Calculated properties

- amorphous indium gallium zinc oxide (In:Ga:Zn = 5:1:6 in atomic ratio) with interstitial hydrogen, 162-atom sample no. 6: DD-PBE0 + transition-state theory with r2SCAN prefactors (remark: a learned potential made the glass; the activation energy is too high, to judge by measurements) activation energy of the defect's diffusivity (charge +1, 100 to 400 °C) 1.09 eV, log10 of the diffusivity's Arrhenius prefactor in cm²/s (charge +1, 100 to 400 °C) -1.1
- bimolecular gas-phase exchange SiCl(CH3)3 + Si2H6 → SiH(CH3)3 + SiH3SiH2Cl: transition-state theory with Eckart tunneling on ωB97M-V//ωB97X-D3(BJ) (remark: not checked against measurements) log10 of the rate constant in cm³ molecule⁻¹ s⁻¹ (100 °C, high-pressure limit) -40.0, log10 of the rate constant in cm³ molecule⁻¹ s⁻¹ (200 °C, high-pressure limit) -34.5, log10 of the rate constant in cm³ molecule⁻¹ s⁻¹ (300 °C, high-pressure limit) -31.0, log10 of the rate constant in cm³ molecule⁻¹ s⁻¹ (400 °C, high-pressure limit) -28.4
- single I-for-Rh substitution 4.3 Å under the mixed Al–Rh termination of RhAl(110): rev-vdW-DF2 (remark: this method missed its lab check on pure metals) substitution energy (I taken from gaseous HI minus ½ H2, Rh returned to solid Rh) 6.77 eV
- surface reaction H2(ad) → 2 H(ad) on Ir(111) with coadsorbed acetylacetonate (acac) at 3.1 nm⁻², 1.61 nm² cell, acac: acetylacetonate: harmonic transition-state theory on r2SCAN+rVV10//rev-vdW-DF2 (remark: the same calculation in rev-vdW-DF2 missed its lab check on clean surfaces' barriers; the layer rearranges into a lower form than its reference; the layer has a lower arrangement that the search missed; the search may have missed a lower arrangement of the layer; no saddle, as the path falls straight to the products) log10 of the backward rate constant in s⁻¹ (300 °C, per site at unit coverages) 8.1
- gas-phase reaction Cu(Me-amd) → CuH + CH3NC(CH3)NCH2, Me-amd: N,N'-dimethylacetamidinate: r2SCAN+rVV10//PBE0-D3(BJ) (remark: not checked against measurements) reaction enthalpy at 298 K 164.5 kJ/mol
- elementary step Si3H8* → SiH3SiH2SiH2* + H* on the Si-terminated (011) surface of IrSi (axes b < a < c): harmonic transition-state theory on rev-vdW-DF2 (remark: this method missed its lab check on barriers; it probably has a faster way to split; no saddle was found on the path) log10 of the reaction probability per collision from the gas (300 °C) 0.0
- 8-formula-unit anatase TiO2 cell containing 1 In_Ti and 1 F_O, lowest arrangement found, stress-free, space group Cmm2, the ideal anatase cell's axes a ≤ b: DFT-LDA (remark: the same calculation in PBEsol on the r2SCAN+rVV10 structure missed its lab check) optical permittivity along a 5.84, optical permittivity along b 6.36, optical permittivity along c 5.81
- aqueous half-reaction [WO(OH)(H2O)4]²⁺ + H⁺ + e⁻ ⇌ [W(OH)2(H2O)4]²⁺: LC-ωPBE-D3(BJ)/SMD//B3LYP-D4 with no outer waters (remark: the same calculation in ωB97M-V/SMD missed its lab check; the method's mean absolute error on like measurements is 0.44 V) standard reduction potential vs SHE -0.33 V
- amorphous oxide with a metal composition of In:Ga:Zn = 1:3:6, O atom (neighbours Ga at 1.88 Å (which has 3 O), Zn at 2.07 Å (4 O), Zn at 2.08 Å (4 O), In at 2.20 Å (5 O); 2.66 Å from the defect) at an O vacancy (charge +1; the missing O was bonded to 1 In, 1 Ga and 2 Zn; nearest metals Ga at 1.8 Å, In at 2.0 Å, Zn at 2.1 Å, Zn at 2.1 Å and Zn at 3.5 Å): r2SCAN meta-GGA (remark: not checked against measurements; a learned potential made the glass; this form is never the stable one in HSE06) isotropic ¹⁷O hyperfine coupling -73.4 MHz, principal ¹⁷O hyperfine value (smallest in size) -62.0 MHz, principal ¹⁷O hyperfine value (middle in size) -62.2 MHz, principal ¹⁷O hyperfine value (largest in size) -95.9 MHz
- hydrogenated amorphous carbon (a-C:H, 36 at.% H, C96H54 cell), reaction C=C + H2O → C(OH)-CH of one molecule with one C=C bond, at one 1.34 Å bond picked for a low transition state, with the attacked C bonded to 3 C, and the double bond's other C to 1 H and 2 C at angles of 116° and 128° to the bond: rev-vdW-DF2 on r2SCAN+rVV10 geometries (remark: not checked against measurements; the glass is a bond-switching model) energy of the molecule beside the bond before it reacts (relative to the free gas and the empty glass) -0.28 eV
- AlN(0001), with NH2 on three in four of the top Al atoms and NH3 on the rest, bis(2,4-dimethylpentadienyl)ruthenium adsorbed, 1.00 nm² cell: transition-state theory on r2SCAN+rVV10 (remark: not checked against measurements; the polar slab has an unscreened field) Arrhenius activation energy of molecular desorption (250 °C) 0.63 eV, log10 of the prefactor of molecular desorption in s⁻¹ (250 °C) 17.4, log10 of the rate constant of molecular desorption in s⁻¹ (150 °C) 9.9, log10 of the rate constant of molecular desorption in s⁻¹ (250 °C) 11.3, log10 of the rate constant of molecular desorption in s⁻¹ (350 °C) 12.3, log10 of the rate constant of molecular desorption in s⁻¹ (450 °C) 13.0
- amorphous In-Ga oxide (In:Ga = 1:1), O atom (neighbours In at 2.09 Å (which has 5 O), In at 2.09 Å (5 O), In at 2.15 Å (6 O); 2.42 Å from the defect) at an O vacancy (charge +2; the missing O was bonded to 3 In and 1 Ga; nearest metals Ga at 2.0 Å, In at 2.3 Å, In at 2.5 Å, In at 2.7 Å and In at 3.3 Å): HSE06 ΔSCF on r2SCAN geometries (remark: not checked against measurements; a learned potential made the glass; without the cell's charged background, about 0.2 eV higher per unit of positive charge) core-level O 1s binding-energy shift (relative to its element's mean in the defect-free film) -0.16 eV